DFT results

At the HSE level, PbTe$_{2}$ (#58) shows a ρ$_{calc}$ of 6.489 g/cm³, a mean nearest-neighbour distance of 2.912 Å, a cell length a of 6.171 Å, a b-axis lattice constant of 7.923 Å, a unit-cell edge length c of 4.840 Å and an average Te-site bond length (first coordination sphere) of 2.739 Å.
At the r²SCAN level, MgTaAu$_{2}$ (#139) shows a ρ$_{calc}$ of 14.18 g/cm³, a mean nearest-neighbour distance of 2.835 Å, a cell length a of 4.631 Å, a unit-cell edge length c of 6.543 Å and an average distance from the Au site to its 12 nearest neighbors of 2.981 Å.
According to r²SCAN, RaP2O6 (P-31m) has a ρ$_{calc}$ of 5.807 g/cm³, a mean nearest-neighbour distance of 1.825 Å, a cell length a of 4.576 Å, a unit-cell edge length c of 6.055 Å and an average distance from the P site to its 6 nearest neighbors of 1.713 Å.
At the r²SCAN level, LaYCu$_{2}$Ge$_{2}$ (#164) shows a ρ$_{calc}$ of 6.753 g/cm³, a mean nearest-neighbour distance of 2.675 Å, a cell length a of 4.244 Å, a unit-cell edge length c of 7.883 Å and an average distance from the Ge site to its 3 nearest neighbors of 2.452 Å.
At the r²SCAN level, AuCuSn (#44) shows a ρ$_{calc}$ of 10.85 g/cm³, a mean nearest-neighbour distance of 2.700 Å, a cell length a of 3.654 Å, a b-axis lattice constant of 4.438 Å, a unit-cell edge length c of 7.159 Å and an average distance from the Cu site to its 4 nearest neighbors of 2.719 Å.
According to r²SCAN, Hg$_{6}$S$_{5}$Se (#12) has a ρ$_{calc}$ of 9.298 g/cm³, a mean nearest-neighbour distance of 2.734 Å, a cell length a of 6.820 Å, a b-axis lattice constant of 11.79 Å, a unit-cell edge length c of 6.808 Å and a conventional unit-cell parameter β of 109.6 °.
As measured, TiO2 (rutile, P42/mnm) has a density of 4.26 g/cm³ (specific gravity). At the r²SCAN level, titanium dioxide (#12) shows a ρ$_{calc}$ of 3.784 g/cm³, a mean nearest-neighbour distance of 1.910 Å, a cell length a of 5.563 Å, a b-axis lattice constant of 8.292 Å, a unit-cell edge length c of 5.223 Å and a conventional unit-cell parameter β of 119.2 °.
At the r²SCAN level, Ba$_{4}$SbICl$_{4}$ (#8) shows a ρ$_{calc}$ of 4.004 g/cm³, a mean nearest-neighbour distance of 3.200 Å, a cell length a of 19.15 Å, a b-axis lattice constant of 4.932 Å, a unit-cell edge length c of 8.257 Å and a conventional unit-cell parameter β of 91.55 °.
According to r²SCAN, PtCuAl$_{2}$ (#67) has a ρ$_{calc}$ of 9.444 g/cm³, a mean nearest-neighbour distance of 2.581 Å, a cell length a of 5.414 Å, a b-axis lattice constant of 7.674 Å, a unit-cell edge length c of 5.292 Å and an average distance from the Pt site to its 14 nearest neighbors of 2.820 Å.
Measurements on YbPd2Si2 (I4/mmm) find a = 4.099 Å (ThCr2Si2 type). According to r²SCAN, YbPd$_{2}$Si$_{2}$ (#139) has a ρ$_{calc}$ of 8.660 g/cm³, a mean nearest-neighbour distance of 2.541 Å, a cell length a of 4.134 Å, a unit-cell edge length c of 9.918 Å and an average distance from the Pd site to its 4 nearest neighbors of 2.450 Å.
According to r²SCAN, YC$_{8}$ (#191) has a ρ$_{calc}$ of 3.296 g/cm³, a mean nearest-neighbour distance of 1.560 Å, a cell length a of 4.994 Å, a unit-cell edge length c of 4.315 Å and an average distance from the Y site to its 12 nearest neighbors of 2.601 Å.
According to HSE, LuSbO4 (C2/c) has a ρ$_{calc}$ of 8.320 g/cm³, a mean nearest-neighbour distance of 1.982 Å, a cell length a of 6.878 Å, a b-axis lattice constant of 10.83 Å, a unit-cell edge length c of 4.997 Å and a conventional unit-cell parameter β of 129.3 °.